gaseous As(SH)3, name: tris(sulfanyl)arsine
functional: PBE0-D3(BJ)//ωB97X-D3(BJ)
remark: not checked against measurements
VIE: 8.76 eV
AIE: 8.61 eV
adiabatic electron affinity (AEA): 0.98 eV
anion vertical detachment energy: 2.63 eV